We ran B2GP-PLYP-D3(BJ)//ωB97X-D3(BJ) on the vapor-phase elimination of atomic O from GeOBr to give GeBr (remark: not checked against measurements) and found that its bond dissociation energy at 0 K is 3.93 eV. We ran CCSD(T)//ωB97X-D3(BJ) on the loss of SH from CF$_3$SH to give CF$_3$ in the gas phase (parent molecule: trifluoromethanethiol) (remark: not checked against measurements) and found that its bond dissociation energy at 0 K is 3.28 eV. When the gas-phase dissociation SiF4(NMe3) → SiF4 + NMe3 is calculated with r²SCAN-D4//ωB97X-D3(BJ) (remark: not checked against measurements), the bond dissociation energy at 0 K is 0.53 eV. When the gas-phase dissociation SiH2ClBr → SiHClBr + H is calculated with B2GP-PLYP-D3(BJ)//ωB97X-D3(BJ) (remark: not checked against measurements), the bond dissociation energy at 0 K is 3.75 eV. We ran ωB97M-V//ωB97X-D3(BJ) on the vapor-phase elimination of atomic Cl from PbCl$_2$ to give PbCl (remark: not checked against measurements) and found that its bond dissociation energy at 0 K is 3.36 eV. We ran ωB97M-V//ωB97X-D3(BJ) on the gas-phase dissociation SnMe3(CH2SiMe3) → SnMe2(CH2SiMe3) + CH3 (remark: not checked against measurements) and found that its bond dissociation energy at 0 K is 2.99 eV. We ran PBE0-D3(BJ)//ωB97X-D3(BJ) on the gas-phase dissociation InHEt2 → InEt2 + H (remark: not checked against measurements) and found that its bond dissociation energy at 0 K is 2.84 eV. We ran ωB97M-V//ωB97X-D3(BJ) on the gas-phase dissociation BH(OMe) → BH + OCH3 (remark: not checked against measurements) and found that its bond dissociation energy at 0 K is 4.99 eV. When the loss of PH$_3$ from CuCl(PH$_3$) to give CuCl in the gas phase is calculated with CCSD(T)//ωB97X-D3(BJ) (remark: not checked against measurements), the bond dissociation energy at 0 K is 1.85 eV. When the gas-phase dissociation RuCpEt → RuEt + Cp is calculated with ωB97M-V//ωB97X-D3(BJ) (remark: not checked against measurements; a species has a lower, rearranged form), the bond dissociation energy at 0 K is 4.22 eV. We ran r²SCAN-D4//ωB97X-D3(BJ) on the gas-phase dissociation Zr(NMe2)3 → Zr(NMe2)2 + NMe2 (remark: not checked against measurements; a ground state's spin is unsure) and found that its bond dissociation energy at 0 K is 3.71 eV. When the loss of NSi$_2$H$_6$ from BCl$_2$(NSi$_2$H$_6$) to give BCl$_2$ in the gas phase is calculated with ωB97M-V//ωB97X-D3(BJ) (remark: not checked against measurements), the bond dissociation energy at 0 K is 5.91 eV.